DFT results

Pt4GeSi3 (Pm) / r²SCAN (remark: doubtful: it includes the strain energy of another functional's geometry) / formation enthalpy -0.63 eV/atom
InBPSb (P3m1) / DFT-LDA / formation enthalpy 0.14 eV/atom